First-principles data

Crystal	Symmetry	Case	Functional	Remark	E_form [eV]
zirconium indium nitride (Zr4InN3)	P63/mmc, No. 194	neutral missing N atom (v(N)) (site 1 of 2), 48-atom host supercell, chemical potentials taken from the elemental phases	HSE06 hybrid DFT	doubtful: it includes the strain energy of another functional's geometry	3.52
FeRhS4	P21/c	neutral S vacancy (next to 2 Fe, 1 Rh and 1 S), 24-atom cell, from the pure elements	r²SCAN+SOC	doubtful: it includes the strain energy of another functional's geometry	1.62
Zn4P6N12Se	I-43m	neutral N vacancy, 46-atom cell, from the pure elements	r²SCAN+D3(BJ)-ATM	-	4.13
Ta-Mo compound TaMo7	P4/mmm, No. 123	neutral missing Mo atom (v(Mo)) (site 3 of 4), 32-atom cell, Ta-rich growth conditions	HSE06 hybrid DFT	doubtful: it includes the strain energy of another functional's geometry	4.28
Sr2Pd2Zn3	C2/m	neutral B interstitial, 28-atom cell, from the pure elements	DFT (PBEsol)	-	1.60
Ta3Nb5As3P5	Cm	neutral Nb vacancy (next to 4 As and 2 P), 32-atom cell, from the pure elements	SevenNet-l3i5 (machine-learned potential)	-	2.15
manganese palladium phosphide (MnPdP)	P31m, No. 157	neutral P antisite on the Mn site (P(Mn)), 27-atom host supercell, chemical potentials taken from the elemental phases	DFT (PBEsol)	-	2.06
strontium iridium germanide (Sr2IrGe)	Amm2, No. 38	neutral interstitial Ir (Ir(i)), 32-atom host supercell, chemical potentials taken from the elemental phases	r2SCAN meta-GGA	doubtful: it includes the strain energy of another functional's geometry	1.49
titanium zirconium carbide (Ti4Zr2C5)	R-3m, No. 166	neutral missing Ti atom (v(Ti)) (site 1 of 2), 33-atom host supercell, chemical potentials taken from the elemental phases	r2SCAN meta-GGA	-	4.05
Y-Ni-Al compound Y2NiAl8	P4/mmm, No. 123	neutral missing Y atom (v(Y)), 33-atom host supercell, chemical potentials taken from the elemental phases	DFT (PBEsol)	-	2.68
YScSe2	R3m	neutral Y vacancy, 28-atom cell, from the pure elements	r²SCAN+SOC	doubtful: it includes the strain energy of another functional's geometry	1.42
Y-Co-Ga compound Y2Co2Ga	P4/mbm, No. 127	neutral Ga antisite on the Co site (Ga(Co)), 30-atom host supercell, chemical potentials taken from the elemental phases	DFT (PBEsol)	doubtful: it relaxed to a cell whose proportions differ from the given one's by over 8%	-0.54
Hf6O	R-3	neutral Hf vacancy, 28-atom cell, O-rich	SevenNet-0 (machine-learned potential)	-	0.90
calcium indium oxide (Ca3InO)	Pm-3m, No. 221	neutral missing O atom (v(O)), 35-atom host supercell, chemical potentials taken from the elemental phases	DFT (PBEsol)	-	6.32
RaCdSbF	P4/nmm, No. 129	neutral Sb antisite on the Cd site (Sb(Cd)), 32-atom host supercell, chemical potentials taken from the elemental phases	r²SCAN+D3(BJ)-ATM	doubtful	1.92
Pb7S2Se2Te3	C2/m, No. 12	neutral Te antisite on the Se site (Te(Se)), 42-atom host supercell, chemical potentials taken from the elemental phases	HSE06 hybrid DFT	-	0.37